First-principles data

1. indium gallium zinc oxide (space group #160), Li substituting for In (Li_In), ordered model, charge -2: DFT-PBEsol (remark: rough, as an atom is too loosely held to be harmonic) on-site force constant of Li (softest direction) 1.3 eV/Å², on-site force constant of Li (intermediate direction) 2.1 eV/Å², on-site force constant of Li (stiffest direction) 2.1 eV/Å²